α-Al2O3, complex formed by F on the O site and La on the Al site | HSE06 (remark: some electrons of F_O–La_Al(-2) may be the host's own) | charge-state transition level (−/2−) referenced to the VBM: 7.44 eV | charge-state transition level (−/2−) under the CBM: 0.67 eV
kesterite Cu2BeSnSe4, vacant Cu site, 2a site at (0, 0, 0) | HSE06 | acceptor ionization energy (0/−): 0.06 eV | charge-state transition level (0/−) under the CBM: 1.14 eV
ZnBeTe2 in Pmn21, Al on the Zn site | HSE06 | charge-state transition level (+/−) referenced to the VBM: 1.96 eV | charge-state transition level (+/−) under the CBM: 0.61 eV
SnS2 in Fd-3m, Co on the Sn site | HSE06 | charge-state transition level (2+/0) referenced to the VBM: 0.43 eV | charge-state transition level (2+/0) under the CBM: 1.64 eV | acceptor ionization energy (0/−): 0.80 eV | charge-state transition level (0/−) under the CBM: 1.28 eV
K2AgSb3O9 in Pn-3, O vacancy, site 12f at 0.61 0.25 0.25 | r2SCAN with HSE06 band edges (remark: further charges may be stable) | charge-state transition level (2+/+) referenced to the VBM: 1.49 eV | charge-state transition level (2+/+) under the CBM: 1.43 eV | charge-state transition level (+/0) referenced to the VBM: 1.72 eV | donor ionization energy (+/0): 1.20 eV
monoclinic NaSbS2 in C2/c, Te on Sb's site | r2SCAN with HSE06 band edges | charge-state transition level (+/−) referenced to the VBM: 0.56 eV | charge-state transition level (+/−) under the CBM: 1.01 eV
Li3BN2 in P21/c, Co on Li's site, site 4e at 0.24 0.21 0.31 | DD-RSH-CAM (remark: further charges may be stable) | charge-state transition level (2+/+) referenced to the VBM: 0.13 eV | charge-state transition level (2+/+) under the CBM: 5.79 eV | charge-state transition level (+/0) referenced to the VBM: 4.61 eV | donor ionization energy (+/0): 1.31 eV | acceptor ionization energy (0/−): 5.48 eV | charge-state transition level (0/−) under the CBM: 0.45 eV
ordered In0.125Ga0.875As in F-43m, Ga interstitial | HSE06 (remark: further charges may be stable) | charge-state transition level (2+/+) referenced to the VBM: 0.22 eV | charge-state transition level (2+/+) under the CBM: 0.83 eV | charge-state transition level (+/0) referenced to the VBM: 1.05 eV | donor ionization energy (+/0): 0.00 eV
RbBiCr4O14 in P21/c, Pb on Bi's site | r2SCAN with HSE06 band edges | charge-state transition level (+/−) referenced to the VBM: 1.31 eV | charge-state transition level (+/−) under the CBM: 2.11 eV
cubic BAs, complex formed by Si on the As site and a vacant B site | r2SCAN | acceptor ionization energy (0/−): 0.38 eV | charge-state transition level (−/2−) referenced to the VBM: 0.79 eV
Mg5SeS4 in I4/mmm, interstitial Se | HSE06 | charge-state transition level (2+/+) referenced to the VBM: 0.28 eV | charge-state transition level (2+/+) under the CBM: 3.24 eV | charge-state transition level (+/0) referenced to the VBM: 0.78 eV | donor ionization energy (+/0): 2.73 eV
2H-WSe2 in P63/mmc, Ru interstitial defect | r2SCAN+rVV10 with HSE06 band edges | charge-state transition level (2+/+) referenced to the VBM: 0.22 eV | charge-state transition level (2+/+) under the CBM: 1.28 eV | charge-state transition level (+/0) referenced to the VBM: 0.50 eV | donor ionization energy (+/0): 1.00 eV | acceptor ionization energy (0/−): 0.90 eV | charge-state transition level (0/−) under the CBM: 0.60 eV